the electron-induced heterolytic cleavage InH3(AsH3) → InH2(AsH3)⁺ + H⁻ in the gas phase was studied in PBE0-D3(BJ)//ωB97X-D3(BJ) (remark: not checked against measurements), where its thermochemical onset at 0 K equals 8.26 eV.
the gas-phase dissociation Co(CO)2(NO)(CNMe) → Co(CO)2(CNMe) + NO (CNMe: methyl isocyanide) was studied in r2SCAN-D4//ωB97X-D3(BJ) (remark: not checked against measurements), where its bond strength (BDE, 0 K) equals 2.59 eV.
the reactant complex (RC) for the abstraction BBr3(g) + SiCl3(g) → BBr2(g) + SiBrCl3(g) (multiplicity = 2) was studied in PW6B95-D3(BJ)//ωB97X-D3(BJ) (remark: not checked against measurements), where its ΔH_298 with respect to the isolated reactants equals -48.9 kJ mol⁻¹.
An O atom (bonded to 2 In, 1 Ga and 1 Zn at 1.87 to 2.43 Å) in amorphous InGaZnO4 of low density (5.24 g/cm³) (defect-free, quenched sample 4) was studied in LAK on r2SCAN geometries (remark: such values missed their lab check; a learned potential made the glass), where its C_Q(¹⁷O) equals -2.30 MHz.
Within B2GP-PLYP-D3(BJ)//ωB97X-D3(BJ), gaseous TaF(NH2) (name: amidofluorotantalum) (remark: not checked against measurements; a ground state's spin is unsure; spin-contaminated) is found to have a vertical ionization energy of 7.32 eV, an adiabatic IP of 7.18 eV, a vertical electron affinity of 0.58 eV and an adiabatic electron affinity EA_ad of 0.73 eV.
Within harmonic transition-state theory on RPBE//rev-vdW-DF2, the reaction CCCC* → 2 C2* on Al/Co-terminated CoAl(110) (remark: the program warned about an electronic state) is found to have a base-10 logarithm of the per-site reverse rate constant in s⁻¹ at 300 °C and unit coverages of 2.6.
P on O's site in β-Ga2O3 [C2/m] (threefold (two tetrahedral Ga neighbors) O site, charge +1, P relaxed off the site, no free-carrier scattering, averaged over directions) was studied in HSE06 (partly with r2SCAN force constants) + T-matrix and Boltzmann transport (remark: the same calculation in r2SCAN missed its lab check on dopants that give free carriers; the defect's scattering is probably a little low), where its defect concentration giving ΔκL/κL,0 = −10% at 300 K equals 4.3e+19 cm^-3 and its defect concentration giving ΔκL/κL,0 = −50% at 300 K equals 9e+20 cm^-3.
Within rev-vdW-DF2, NHN on Cu(111) is found to have a shortest N-Cu distance (adsorbate N, surface Cu) of 1.93 Å, an intramolecular N–N bond length of the adsorbed species of 1.23 Å and a N–H bond length in the adsorbate of 1.05 Å.